At the r2SCAN meta-GGA level, CaCu2Si [P63/mmc] shows an unscreened plasma energy of the conduction electrons of 5.52 eV, a smallest eigenvalue of the unscreened plasma frequency tensor of 3.47 eV, a lowest bulk plasmon energy of 13.15 eV, a LSPR quality factor −ε′/ε″ (λ = 633 nm) of 0.53, a solar-weighted absorptance of an optically thick sample of 42 % and a fraction of daylight transmitted by a 10-nm-thick film of 42 %. According to r2SCAN meta-GGA, Sr2Ir4Sn3Sb [P-4m2, tetragonal] has an unscreened plasma energy of the conduction electrons of 3.42 eV, a smallest eigenvalue of the unscreened plasma frequency tensor of 2.01 eV, a lowest bulk plasmon energy of 13.49 eV, a LSPR quality factor −ε′/ε″ (λ = 633 nm) of 0.53, a solar-weighted absorptance of an optically thick sample of 41 % and a fraction of daylight transmitted by a 10-nm-thick film of 35 %. According to r2SCAN meta-GGA, SrAgGa3 [I4mm] has an unscreened plasma energy of the conduction electrons of 6.05 eV, a smallest eigenvalue of the unscreened plasma frequency tensor of 5.37 eV, a lowest bulk plasmon energy of 12.44 eV, a LSPR quality factor −ε′/ε″ (λ = 633 nm) of 1.0, a solar-weighted absorptance of an optically thick sample of 35 % and a fraction of daylight transmitted by a 10-nm-thick film of 35 %. According to r2SCAN meta-GGA, Ca3Au4In2 [C2/m, monoclinic] has an unscreened plasma energy of the conduction electrons of 4.27 eV, a smallest eigenvalue of the unscreened plasma frequency tensor of 3.08 eV, a lowest bulk plasmon energy of 10.92 eV, a LSPR quality factor −ε′/ε″ (λ = 633 nm) of 0.19, a solar-weighted absorptance of an optically thick sample of 36 % and a fraction of daylight transmitted by a 10-nm-thick film of 29 %. At the r2SCAN+rVV10 level, La2Ge2Se [R-3m] shows an unscreened plasma energy of the conduction electrons of 3.75 eV, a smallest eigenvalue of the unscreened plasma frequency tensor of 1.88 eV, a lowest bulk plasmon energy of 13.28 eV, a LSPR quality factor −ε′/ε″ (λ = 633 nm) of 0.54, a solar-weighted absorptance of an optically thick sample of 45 % and a fraction of daylight transmitted by a 10-nm-thick film of 41 %. According to r2SCAN meta-GGA, BaNi2Sn2 [P4/nmm, tetragonal] has an unscreened plasma energy of the conduction electrons of 3.88 eV, a smallest eigenvalue of the unscreened plasma frequency tensor of 2.78 eV, a lowest bulk plasmon energy of 11.56 eV, a LSPR quality factor −ε′/ε″ (λ = 633 nm) of 0.38, a solar-weighted absorptance of an optically thick sample of 42 % and a fraction of daylight transmitted by a 10-nm-thick film of 42 %. According to r2SCAN meta-GGA, Sr2Cu2ZnAl [Ibam, orthorhombic] has an unscreened plasma energy of the conduction electrons of 4.35 eV, a smallest eigenvalue of the unscreened plasma frequency tensor of 2.79 eV, a lowest bulk plasmon energy of 11.03 eV, a LSPR quality factor −ε′/ε″ (λ = 633 nm) of 1.1, a solar-weighted absorptance of an optically thick sample of 30 % and a fraction of daylight transmitted by a 10-nm-thick film of 39 %. At the r2SCAN meta-GGA level, T2-Mo5SiB2 shows an unscreened plasma energy of the conduction electrons of 4.79 eV, a smallest eigenvalue of the unscreened plasma frequency tensor of 4.61 eV, a LSPR quality factor −ε′/ε″ (λ = 633 nm) of 0.55, a solar-weighted absorptance of an optically thick sample of 33 %, a fraction of daylight transmitted by a 10-nm-thick film of 28 % and a spectral extent of optical hyperbolicity of 0.00 eV. At the r2SCAN meta-GGA level, Hf3TiSb2P2 [P3m1] shows an unscreened plasma energy of the conduction electrons of 2.39 eV, a smallest eigenvalue of the unscreened plasma frequency tensor of 2.08 eV, a lowest bulk plasmon energy of 18.85 eV, a solar-weighted absorptance of an optically thick sample of 48 %, a fraction of daylight transmitted by a 10-nm-thick film of 29 % and a spectral extent of optical hyperbolicity of 0.00 eV. At the r2SCAN meta-GGA level, Ni2Pd [Fd-3m, cubic] shows an unscreened plasma energy of the conduction electrons of 4.85 eV, a lowest bulk plasmon energy of 8.23 eV, a LSPR quality factor −ε′/ε″ (λ = 633 nm) of 0.25, a solar-weighted absorptance of an optically thick sample of 31 %, a fraction of daylight transmitted by a 10-nm-thick film of 18 % and a ⟨ε2^inter⟩ (800–2500 nm) of 46. At the r2SCAN meta-GGA level, Sc4PdCu2In [R-3m, rhombohedral] shows an unscreened plasma energy of the conduction electrons of 4.42 eV, a smallest eigenvalue of the unscreened plasma frequency tensor of 4.09 eV, a lowest bulk plasmon energy of 12.72 eV, a LSPR quality factor −ε′/ε″ (λ = 633 nm) of 0.01, a solar-weighted absorptance of an optically thick sample of 45 % and a fraction of daylight transmitted by a 10-nm-thick film of 40 %. According to r2SCAN+rVV10, Mg3In4Bi5 [C2/m, monoclinic] has an unscreened plasma energy of the conduction electrons of 3.74 eV, a smallest eigenvalue of the unscreened plasma frequency tensor of 3.17 eV, a lowest bulk plasmon energy of 12.08 eV, a LSPR quality factor −ε′/ε″ (λ = 633 nm) of 0.29, a solar-weighted absorptance of an optically thick sample of 33 % and a fraction of daylight transmitted by a 10-nm-thick film of 15 %. According to r2SCAN meta-GGA, Ca2AuAl7 [P4mm, tetragonal] has an unscreened plasma energy of the conduction electrons of 4.17 eV, a smallest eigenvalue of the unscreened plasma frequency tensor of 1.57 eV, a lowest bulk plasmon energy of 13.35 eV, a solar-weighted absorptance of an optically thick sample of 39 %, a fraction of daylight transmitted by a 10-nm-thick film of 14 % and a spectral extent of optical hyperbolicity of 0.22 eV. According to r2SCAN meta-GGA, Mg2PdPt6 [P42/mnm, tetragonal] has an unscreened plasma energy of the conduction electrons of 3.01 eV, a smallest eigenvalue of the unscreened plasma frequency tensor of 2.86 eV, a LSPR quality factor −ε′/ε″ (λ = 633 nm) of 0.32, a solar-weighted absorptance of an optically thick sample of 33 %, a fraction of daylight transmitted by a 10-nm-thick film of 15 % and a spectral extent of optical hyperbolicity of 0.00 eV. At the r2SCAN meta-GGA level, Ti5Ni3 [I4/mcm, tetragonal] shows an unscreened plasma energy of the conduction electrons of 2.17 eV, a smallest eigenvalue of the unscreened plasma frequency tensor of 1.75 eV, a lowest bulk plasmon energy of 11.71 eV, a solar-weighted absorptance of an optically thick sample of 39 %, a fraction of daylight transmitted by a 10-nm-thick film of 20 % and a spectral extent of optical hyperbolicity of 0.00 eV. According to r2SCAN meta-GGA, LaNiCuSn2 [P4/nmm, tetragonal] has an unscreened plasma energy of the conduction electrons of 4.32 eV, a smallest eigenvalue of the unscreened plasma frequency tensor of 3.36 eV, a lowest bulk plasmon energy of 13.02 eV, a LSPR quality factor −ε′/ε″ (λ = 633 nm) of 0.27, a solar-weighted absorptance of an optically thick sample of 42 % and a fraction of daylight transmitted by a 10-nm-thick film of 33 %. At the r2SCAN meta-GGA level, Fe5Pt4 [I4/mmm] shows an unscreened plasma energy of the conduction electrons of 5.65 eV, a smallest eigenvalue of the unscreened plasma frequency tensor of 5.41 eV, a LSPR quality factor −ε′/ε″ (λ = 633 nm) of 0.11, a solar-weighted absorptance of an optically thick sample of 35 %, a fraction of daylight transmitted by a 10-nm-thick film of 17 % and a spectral extent of optical hyperbolicity of 0.00 eV. According to r2SCAN meta-GGA, CaZr2H7 [I4mm, tetragonal] has an unscreened plasma energy of the conduction electrons of 2.94 eV, a smallest eigenvalue of the unscreened plasma frequency tensor of 0.19 eV, a lowest bulk plasmon energy of 17.77 eV, a solar-weighted absorptance of an optically thick sample of 54 %, a fraction of daylight transmitted by a 10-nm-thick film of 43 % and a spectral extent of optical hyperbolicity of 0.17 eV. According to r2SCAN meta-GGA, V6W5Mo [Immm, orthorhombic] has an unscreened plasma energy of the conduction electrons of 7.33 eV, a smallest eigenvalue of the unscreened plasma frequency tensor of 7.14 eV, a lowest bulk plasmon energy of 11.83 eV, a solar-weighted absorptance of an optically thick sample of 35 %, a fraction of daylight transmitted by a 10-nm-thick film of 17 % and a spectral extent of optical hyperbolicity of 0.00 eV. At the r2SCAN meta-GGA level, LaV2Ge2 [I4/mmm] shows an unscreened plasma energy of the conduction electrons of 2.37 eV, a smallest eigenvalue of the unscreened plasma frequency tensor of 1.05 eV, a lowest bulk plasmon energy of 15.55 eV, a solar-weighted absorptance of an optically thick sample of 50 %, a fraction of daylight transmitted by a 10-nm-thick film of 23 % and a spectral extent of optical hyperbolicity of 0.00 eV. At the r2SCAN meta-GGA level, MgPd3Zn2 [P4/mmm, tetragonal] shows an unscreened plasma energy of the conduction electrons of 6.76 eV, a smallest eigenvalue of the unscreened plasma frequency tensor of 6.26 eV, a LSPR quality factor −ε′/ε″ (λ = 633 nm) of 0.72, a solar-weighted absorptance of an optically thick sample of 32 %, a fraction of daylight transmitted by a 10-nm-thick film of 38 % and a spectral extent of optical hyperbolicity of 0.00 eV. According to r2SCAN meta-GGA, ordered Hf1.5Ti0.5CSe [P3m1, trigonal] has an unscreened plasma energy of the conduction electrons of 2.83 eV, a smallest eigenvalue of the unscreened plasma frequency tensor of 2.15 eV, a lowest bulk plasmon energy of 21.05 eV, a LSPR quality factor −ε′/ε″ (λ = 633 nm) of 0.16, a solar-weighted absorptance of an optically thick sample of 49 % and a fraction of daylight transmitted by a 10-nm-thick film of 44 %. At the r2SCAN meta-GGA level, Sc8Ni2Ru [C2/m, monoclinic] shows an unscreened plasma energy of the conduction electrons of 2.09 eV, a smallest eigenvalue of the unscreened plasma frequency tensor of 1.55 eV, a lowest bulk plasmon energy of 12.93 eV, a solar-weighted absorptance of an optically thick sample of 49 %, a fraction of daylight transmitted by a 10-nm-thick film of 27 % and a spectral extent of optical hyperbolicity of 0.00 eV. According to r2SCAN meta-GGA, TiV4Ru5 [P4/mmm, tetragonal] has an unscreened plasma energy of the conduction electrons of 4.68 eV, a smallest eigenvalue of the unscreened plasma frequency tensor of 3.94 eV, a lowest bulk plasmon energy of 10.90 eV, a solar-weighted absorptance of an optically thick sample of 38 %, a fraction of daylight transmitted by a 10-nm-thick film of 12 % and a spectral extent of optical hyperbolicity of 0.00 eV. At the r2SCAN meta-GGA level, CrRh5Cu2 [I4/mmm, tetragonal] shows an unscreened plasma energy of the conduction electrons of 5.44 eV, a smallest eigenvalue of the unscreened plasma frequency tensor of 4.91 eV, a lowest bulk plasmon energy of 23.42 eV, a LSPR quality factor −ε′/ε″ (λ = 633 nm) of 0.64, a solar-weighted absorptance of an optically thick sample of 25 % and a fraction of daylight transmitted by a 10-nm-thick film of 13 %. According to r2SCAN+rVV10, Sn6As2Se3S [C2/m] has an unscreened plasma energy of the conduction electrons of 4.08 eV, a smallest eigenvalue of the unscreened plasma frequency tensor of 3.49 eV, a lowest bulk plasmon energy of 15.89 eV, a solar-weighted absorptance of an optically thick sample of 39 %, a fraction of daylight transmitted by a 10-nm-thick film of 8 % and a spectral extent of optical hyperbolicity of 0.00 eV. At the r2SCAN meta-GGA level, Zr5NiPb3 [P63/mcm] shows an unscreened plasma energy of the conduction electrons of 2.87 eV, a smallest eigenvalue of the unscreened plasma frequency tensor of 1.78 eV, a lowest bulk plasmon energy of 15.50 eV, a solar-weighted absorptance of an optically thick sample of 48 %, a fraction of daylight transmitted by a 10-nm-thick film of 24 % and a spectral extent of optical hyperbolicity of 0.00 eV. At the r2SCAN meta-GGA level, Th2BeSiC [P21/m] shows an unscreened plasma energy of the conduction electrons of 2.37 eV, a smallest eigenvalue of the unscreened plasma frequency tensor of 2.30 eV, a lowest bulk plasmon energy of 15.08 eV, a solar-weighted absorptance of an optically thick sample of 50 %, a fraction of daylight transmitted by a 10-nm-thick film of 32 % and a spectral extent of optical hyperbolicity of 0.00 eV. At the r2SCAN meta-GGA level, YMgGa2 [P4/mmm, tetragonal] shows an unscreened plasma energy of the conduction electrons of 5.51 eV, a smallest eigenvalue of the unscreened plasma frequency tensor of 5.44 eV, a lowest bulk plasmon energy of 13.83 eV, a LSPR quality factor −ε′/ε″ (λ = 633 nm) of 0.28, a solar-weighted absorptance of an optically thick sample of 35 % and a fraction of daylight transmitted by a 10-nm-thick film of 14 %. According to r2SCAN meta-GGA, YZr2Rh [Immm] has an unscreened plasma energy of the conduction electrons of 4.26 eV, a smallest eigenvalue of the unscreened plasma frequency tensor of 3.66 eV, a lowest bulk plasmon energy of 13.55 eV, a LSPR quality factor −ε′/ε″ (λ = 633 nm) of 0.18, a solar-weighted absorptance of an optically thick sample of 40 % and a fraction of daylight transmitted by a 10-nm-thick film of 24 %. According to r2SCAN meta-GGA, HfTiAsP [P-3m1] has an unscreened plasma energy of the conduction electrons of 2.81 eV, a smallest eigenvalue of the unscreened plasma frequency tensor of 2.13 eV, a lowest bulk plasmon energy of 19.64 eV, a solar-weighted absorptance of an optically thick sample of 46 %, a fraction of daylight transmitted by a 10-nm-thick film of 27 % and a spectral extent of optical hyperbolicity of 0.00 eV. According to r2SCAN meta-GGA, NbRu2Zn [Fm-3m] has an unscreened plasma energy of the conduction electrons of 4.95 eV, a lowest bulk plasmon energy of 15.25 eV, a solar-weighted absorptance of an optically thick sample of 43 %, a fraction of daylight transmitted by a 10-nm-thick film of 14 % and a ⟨ε2^inter⟩ (800–2500 nm) of 17.